Within r²SCAN, the Ti_Rh + H_i defect complex in Rh in Fm-3m (108-site supercell, 1.90 Å apart, sharing 3 host neighbours, H beside 3 Rh) is found to have a nearest H–Rh separation of 1.70 angstrom.